DFT results

When an O atom (bonded to 1 Ga and 3 Zn at 1.85 to 2.09 Å) in amorphous InGaZnO4 (cooled at 3 K/ps) (defect-free, quenched sample 4) is calculated with LAK on r2SCAN geometries (remark: such values missed their lab check; a learned potential made the glass), the ¹⁷O C_Q is -3.01 MHz.